First-principles data

| compound | symmetry | functional | modulus of elasticity in shear [GPa] | Young's modulus [GPa] | Poisson ratio | ρ [g/cm³] | bulk modulus B [GPa] | universal anisotropy |
|---|---|---|---|---|---|---|---|---|
| TaNbIrPt | Pmmm | r2SCAN | 124 | 323 | 0.30 | 17.2 | 273 | 1.1 |
| Nb₆PdAu | Pm3̄ | r2SCAN | 71.8 | 192 | 0.34 | 10.2 | 194 | 1.1 |
| GdPtGe2 | Immm | r2SCAN | 60.6 | 156 | 0.28 | 10.6 | 121 | 0.35 |
| Ta₂WS₆ | C2/m | r²SCAN+rVV10 | 25.3 | 64.2 | 0.27 | 6.98 | 38.4 | 6.4 |